DFT results

Within r2SCAN with semicore states, an O atom (bonded to 1 In, 1 Ga and 2 Zn at 1.97 to 2.12 Å) in am-InGaZnO4 (defect-free, melt-quenched sample 7) (remark: such values missed their lab check; a learned potential made the glass) is found to have a C_Q(¹⁷O) of 3.10 MHz.

an O vacancy near the interface of amorphous HfO2 on amorphous InGa3Zn2O8 (0.7 Å into the amorphous InGa3Zn2O8 from interface 1, at a site bonded to 1 Ga + 1 Hf + 1 Zn) was studied in HSE06 (remark: one site in one model; shallow levels aren't counted; a nearby site is lower; a lower state of another sort isn't counted; a lower structure may be missing), where its Fermi-level-independent charge state in the band gap of amorphous InGa3Zn2O8 equals 2 e.

Within PBEsol ΔSCF on r2SCAN+rVV10 geometries, a surface Ru atom (bonded to 6 Al and 4 Ru, and to 2 C of the adsorbate; 0.2 Å above the adsorbate-free surface's top heavy atom) beside intact adsorbed NiCp2 on clean RuAl(110) slab (surface coverage 1.00 nm⁻²) (remark: its lab check passed, but had no case like this; partly dissociated, with a bond stretched by over 18%) is found to have an EB(Ru 3d5/2) − EB(substrate Ru 3d5/2) of 0.26 eV.

Si-site Cu in ordered Ge0.25Si0.75 (#115) (ordered alloy, host site 2g (neighbors: 2 × Si, 2 × Ge, ⟨d⟩ = 2.38 Å)) was studied in HSE06 (remark: a charge may not be stable; a further charge may be stable; this method missed its lab check), where its lowest stable charge state q equals -2 e.